Co4Nb3B7 (Cmcm) by r2SCAN => mean Bader basin volume (Nb) 11.3 Å³, mean Bader basin volume (Co) 9.9 Å³, mean Bader basin volume (B) 7.9 Å³
MnCu2Zn8 (P-1) by r2SCAN => volume 13.4 Å³ per atom
ZnIrBa2 (Amm2) by r2SCAN => interband ε2 (3 eV) 11, interband ε2 (5 eV) 4.4
CrAlSc2O6 (R3) by r2SCAN+U => mean Bader basin volume (Sc) 8.5 Å³, mean Bader basin volume (Al) 3.2 Å³, mean Bader basin volume (Cr) 7.7 Å³, mean Bader basin volume (O) 12.3 Å³